Simulation summary

When H14NaO24P8Sc3 (P-1) is calculated with r²SCAN, the electron density of states mass is 19 m_e, the effective density of conduction states at 300 K is 2e+21 per cm³, the distance to the next conduction band is 0.00 eV, the hole mass is 30 m_e, the hole density of states mass is 16 m_e and the effective density of valence states at 300 K is 1.7e+21 per cm³.
When NH6PO4 (I-42d) is calculated with r²SCAN, the electron density of states mass is 0.52 m_e, the effective density of conduction states at 300 K is 9.4e+18 per cm³, the distance to the next conduction band is 3.20 eV, the hole mass is 12 m_e, the hole density of states mass is 19 m_e and the effective density of valence states at 300 K is 2.1e+21 per cm³.
When CrLi4O6Sn (C2) is calculated with r2SCAN+U, the electron density of states mass is 8.3 m_e, the effective density of conduction states at 300 K is 6e+20 per cm³, the distance to the next conduction band of its spin is 2.36 eV, the distance to the conduction bottom of the other spin is 1.51 eV, the hole mass is 3.3 m_e and the hole density of states mass is 4.6 m_e.
We ran r2SCAN+rVV10 on P6Sr3Th2Zr (C2/m) and found that its electron density of states mass is 0.61 m_e, its effective density of conduction states at 300 K is 1.2e+19 per cm³, its distance to the next conduction band is 0.64 eV, its hole mass is 0.47 m_e, its hole density of states mass is 0.76 m_e and its effective density of valence states at 300 K is 1.6e+19 per cm³.
We ran r²SCAN on proustite (silver orthothioarsenite) and found that its electron density of states mass is 1.1 m_e, its effective density of conduction states at 300 K is 3e+19 per cm³, its distance to the next conduction band is 0.46 eV, its hole mass is 0.57 m_e, its hole density of states mass is 0.60 m_e and its effective density of valence states at 300 K is 1.2e+19 per cm³.
We ran r²SCAN on Ag2PdP2O7 (C2/c) and found that its electron density of states mass is 4.1 m_e, its effective density of conduction states at 300 K is 2.1e+20 per cm³, its distance to the next conduction band is 0.48 eV, its hole mass is 2.6 m_e, its hole density of states mass is 2.6 m_e and its effective density of valence states at 300 K is 1e+20 per cm³.
When CsI6K5 (C2/m) is calculated with r2SCAN+rVV10, the electron density of states mass is 0.34 m_e, the effective density of conduction states at 300 K is 5e+18 per cm³, the distance to the next conduction band is 1.25 eV, the hole mass is 2.5 m_e, the hole density of states mass is 3.3 m_e and the effective density of valence states at 300 K is 1.5e+20 per cm³.
We ran r²SCAN on O6PbRaTe (P312) and found that its electron density of states mass is 0.44 m_e, its effective density of conduction states at 300 K is 7.4e+18 per cm³, its distance to the next conduction band is 2.68 eV, its hole mass is 5.8 m_e, its hole density of states mass is 16 m_e and its effective density of valence states at 300 K is 1.6e+21 per cm³.
When CsMo4O4(P3O10)(P2O7)2 (P-1) is calculated with r2SCAN+U, the electron density of states mass is 16 m_e, the effective density of conduction states at 300 K is 1.6e+21 per cm³, the distance to the next conduction band of its spin is 0.00 eV, the hole mass is 26 m_e, the hole density of states mass is 8.4 m_e and the effective density of valence states at 300 K is 6.1e+20 per cm³.
When Na2BiSnCl8 (P2/m) is calculated with r2SCAN+rVV10, the electron density of states mass is 9.4 m_e, the effective density of conduction states at 300 K is 7.2e+20 per cm³, the distance to the next conduction band of its spin is 1.39 eV, the hole mass is 7.4 m_e, the hole density of states mass is 7.9 m_e and the effective density of valence states at 300 K is 5.5e+20 per cm³.
We ran r2SCAN+rVV10 on C14H12Cl2Te2 (C2/c) and found that its electron density of states mass is 3.1 m_e, its effective density of conduction states at 300 K is 1.3e+20 per cm³, its distance to the next conduction band is 0.21 eV, its hole mass is 8.9 m_e, its hole density of states mass is 7.2 m_e and its effective density of valence states at 300 K is 4.9e+20 per cm³.
We ran r2SCAN+U on AlNa2NiO4 (P2/m) and found that its electron density of states mass is 1.6 m_e, its effective density of conduction states at 300 K is 4.9e+19 per cm³, its distance to the conduction bottom of the other spin is 1.68 eV, its hole mass is 2.2 m_e, its hole density of states mass is 2.5 m_e and its effective density of valence states at 300 K is 9.9e+19 per cm³.
We ran r²SCAN on NaBiWMoO8 (I-4) and found that its electron density of states mass is 5.4 m_e, its effective density of conduction states at 300 K is 3.2e+20 per cm³, its distance to the next conduction band is 0.89 eV, its hole mass is 1.6 m_e, its hole density of states mass is 3.6 m_e and its effective density of valence states at 300 K is 1.7e+20 per cm³.
When EuKO8S2 (P-1) is calculated with r²SCAN, the electron density of states mass is 7.6 m_e, the effective density of conduction states at 300 K is 5.2e+20 per cm³, the distance to the next conduction band of its spin is 0.01 eV, the distance to the conduction bottom of the other spin is 4.01 eV, the hole mass is 15 m_e and the hole density of states mass is 11 m_e.
When BiGaO6Se (P-31c) is calculated with r²SCAN, the electron density of states mass is 0.51 m_e, the effective density of conduction states at 300 K is 9.2e+18 per cm³, the distance to the next conduction band is 1.14 eV, the hole mass is 0.63 m_e, the hole density of states mass is 0.98 m_e and the effective density of valence states at 300 K is 2.4e+19 per cm³.
When Cs3SbSe3 (P2_13) is calculated with r2SCAN+rVV10, the electron density of states mass is 11 m_e, the effective density of conduction states at 300 K is 9.2e+20 per cm³, the distance to the next conduction band is 0.00 eV, the hole mass is 12 m_e, the hole density of states mass is 14 m_e and the effective density of valence states at 300 K is 1.3e+21 per cm³.